formula  space group  functional  result
LaScRuO6  P312, trigonal  r²SCAN  Bader partial charge averaged over La sites 2.28 e; Bader partial charge averaged over Sc sites 2.09 e; Bader partial charge averaged over Ru sites 2.27 e; Bader partial charge averaged over O sites -1.11 e
Sr2Ga5Al3  Ibam  r²SCAN  shortest Ga–Al bond length 2.55 Å; smallest gallium–gallium separation d_min 2.63 Å; shortest Sr–Ga bond length 3.34 Å